{"compound": "Cs2PbMnBr6", "space_group": "P-3m1, trigonal", "method": "r2SCANh", "net magnetic moment μ [μB per atom]": 0.50}
{"compound": "ZrNbAs2", "space_group": "P-6m2, hexagonal", "method": "PET-OMat-S (machine-learned potential)", "C44 [GPa]": 111.6, "VRH Poisson's ratio": 0.300, "longitudinal sound speed in the polycrystalline material [km s⁻¹]": 5.403, "polycrystalline transverse sound velocity [km s⁻¹]": 2.887, "elastic Debye temperature θD [K]": 356.6}
{"compound": "YRu2Ga3", "space_group": "P6/mmm", "method": "PET-MAD-S 1.6 (machine-learned potential)", "incompressibility [GPa]": 139}
{"compound": "RbScO2", "space_group": "P63/mmc, hexagonal", "system": "under 6 GPa", "method": "r²SCAN", "softest optical mode frequency at q = 0 (negative if unstable) [1/cm]": 78.28}